{"compound": "α-cristobalite SiO2(101) with 4.9 Si-H per nm²", "system": "etch step (*O)3SiH + HF(g) + H2O(g) → (*O)3SiF + H2(g) + H2O(g) (HF replacing H, with H2O as the proton's relay), 1.63 nm² cell", "method": "rev-vdW-DF2//r²SCAN+rVV10", "remark": "not checked against measurements", "total binding energy of the two coadsorbed reactants relative to the free molecules and surface (negative if bound) [eV]": -0.76, "ΔE_rxn with reactants and products at infinite separation [eV]": -1.37, "reaction energy from separated reactants to adsorbed products [eV]": -1.59, "desorption energy E_des of both gas-phase products [eV]": 0.22}